With GFN1-xTB (tight binding), we obtain for anatase TiO2 [I41/amd] (+0.5% uniaxial strain along [110]) an energy relative to the unstrained cell of 0.149 meV/atom and a uniaxial stress, positive in tension of 0.938 GPa.